compound & space group & method & result \\
\hline
Ni6Cu2N & Fm-3m & r2SCAN & plasma frequency 3.35 eV; RMS Fermi velocity 2.44 ×10⁵ m/s; resistivity–mean free path product (ρλ) 11.5 ×10⁻¹⁶ Ω m² \\
Zr2PdAl3 & #166 & r2SCAN & plasma frequency 3.76 eV; RMS Fermi velocity 4.31 ×10⁵ m/s; resistivity–mean free path product (ρλ) 15.9 ×10⁻¹⁶ Ω m²; smallest intraband plasma frequency 3.72 eV; ωp,max 3.84 eV; ρλ product along the best axis 15.1 ×10⁻¹⁶ Ω m² \\
Ba2Rh3PtSb4 & #115 & r2SCAN & plasma frequency 3.92 eV; RMS Fermi velocity 4.89 ×10⁵ m/s; resistivity–mean free path product (ρλ) 16.6 ×10⁻¹⁶ Ω m²; smallest intraband plasma frequency 2.38 eV; ωp,max 4.49 eV; ρλ product along the best axis 12.4 ×10⁻¹⁶ Ω m² \\
LaYInAl & #99 & r2SCAN & plasma frequency 3.58 eV; RMS Fermi velocity 5.06 ×10⁵ m/s; resistivity–mean free path product (ρλ) 22.0 ×10⁻¹⁶ Ω m²; smallest intraband plasma frequency 3.18 eV; ωp,max 3.76 eV; ρλ product along the best axis 20.4 ×10⁻¹⁶ Ω m² \\
Ti3CoAl3Si2 & #189 & r2SCAN & plasma frequency 2.75 eV; RMS Fermi velocity 2.96 ×10⁵ m/s; resistivity–mean free path product (ρλ) 21.2 ×10⁻¹⁶ Ω m²; smallest intraband plasma frequency 2.66 eV; ωp,max 2.92 eV; ρλ product along the best axis 15.5 ×10⁻¹⁶ Ω m² \\
CuNiCoSe4 & #74 & r2SCAN & plasma frequency 2.39 eV; RMS Fermi velocity 3.33 ×10⁵ m/s; resistivity–mean free path product (ρλ) 29.6 ×10⁻¹⁶ Ω m²; smallest intraband plasma frequency 2.20 eV; ωp,max 2.62 eV; ρλ product along the best axis 24.8 ×10⁻¹⁶ Ω m² \\
MnFe4SiB2 & #140 & r2SCAN & plasma frequency 3.51 eV; RMS Fermi velocity 3.09 ×10⁵ m/s; resistivity–mean free path product (ρλ) 13.7 ×10⁻¹⁶ Ω m²; smallest intraband plasma frequency 3.38 eV; ωp,max 3.58 eV; ρλ product along the best axis 13.5 ×10⁻¹⁶ Ω m² \\
ScCu2Ge2 & P4/nmm & r2SCAN & plasma frequency 4.19 eV; RMS Fermi velocity 5.91 ×10⁵ m/s; resistivity–mean free path product (ρλ) 17.9 ×10⁻¹⁶ Ω m²; smallest intraband plasma frequency 2.34 eV; ωp,max 4.86 eV; ρλ product along the best axis 13.7 ×10⁻¹⁶ Ω m² \\
Sr3Ag2Sb4 & #12 & r2SCAN+rVV10 & plasma frequency 1.06 eV; RMS Fermi velocity 4.42 ×10⁵ m/s; resistivity–mean free path product (ρλ) 215 ×10⁻¹⁶ Ω m²; smallest intraband plasma frequency 0.29 eV; ωp,max 1.42 eV; ρλ product along the best axis 143 ×10⁻¹⁶ Ω m² \\
TiWP2 & P-3m1 & r2SCAN & plasma frequency 3.44 eV; RMS Fermi velocity 3.99 ×10⁵ m/s; resistivity–mean free path product (ρλ) 17.5 ×10⁻¹⁶ Ω m²; smallest intraband plasma frequency 3.02 eV; ωp,max 3.63 eV; ρλ product along the best axis 15.8 ×10⁻¹⁶ Ω m² \\
Ca6Zn2Sn & #71 & r2SCAN & plasma frequency 2.00 eV; RMS Fermi velocity 3.06 ×10⁵ m/s; resistivity–mean free path product (ρλ) 43.0 ×10⁻¹⁶ Ω m²; smallest intraband plasma frequency 1.67 eV; ωp,max 2.17 eV; ρλ product along the best axis 36.9 ×10⁻¹⁶ Ω m² \\
FeCo5 & #164 & r2SCAN & plasma frequency 7.33 eV; RMS Fermi velocity 5.58 ×10⁵ m/s; resistivity–mean free path product (ρλ) 6.89 ×10⁻¹⁶ Ω m²; smallest intraband plasma frequency 7.24 eV; ωp,max 7.50 eV; ρλ product along the best axis 6.26 ×10⁻¹⁶ Ω m² \\
Y3CoIn3Ge2 & P-62m & r2SCAN & plasma frequency 2.50 eV; RMS Fermi velocity 4.72 ×10⁵ m/s; resistivity–mean free path product (ρλ) 38.7 ×10⁻¹⁶ Ω m²; smallest intraband plasma frequency 2.50 eV; ωp,max 2.52 eV; ρλ product along the best axis 37.4 ×10⁻¹⁶ Ω m² \\
ScNi2Zn & #139 & r2SCAN & plasma frequency 6.14 eV; RMS Fermi velocity 5.37 ×10⁵ m/s; resistivity–mean free path product (ρλ) 7.24 ×10⁻¹⁶ Ω m²; smallest intraband plasma frequency 6.12 eV; ωp,max 6.20 eV; ρλ product along the best axis 7.22 ×10⁻¹⁶ Ω m² \\
Cu3Au8Ga2 & #10 & r2SCAN & plasma frequency 6.51 eV; RMS Fermi velocity 9.11 ×10⁵ m/s; resistivity–mean free path product (ρλ) 11.2 ×10⁻¹⁶ Ω m²; smallest intraband plasma frequency 6.08 eV; ωp,max 6.79 eV; ρλ product along the best axis 10.3 ×10⁻¹⁶ Ω m² \\
NbMnPd4 & C2/m & r2SCAN & plasma frequency 3.69 eV; RMS Fermi velocity 3.97 ×10⁵ m/s; resistivity–mean free path product (ρλ) 15.7 ×10⁻¹⁶ Ω m²; smallest intraband plasma frequency 2.78 eV; ωp,max 4.90 eV; ρλ product along the best axis 9.90 ×10⁻¹⁶ Ω m² \\